Computed values

r2SCAN+rVV10 run on a-SiO2 with a surface OH coverage of 4.1 per nm², MoF6 adsorbed on a full inhibitor layer of bis(dimethylamino)dimethylsilane (bound by SiMe2(NMe2)2 + H* → SiC4H12N* + C2H7N; 2.1 per nm²), less one molecule per cell,, 1.45 nm² surface unit cell (remark: not checked against measurements; its electronic state is in doubt; one patch of a glass that a learned potential made; the reference layer relaxed to a lower form; the slab has a lower form) finished: molecular E_ads, negative for exothermic adsorption = -0.49 eV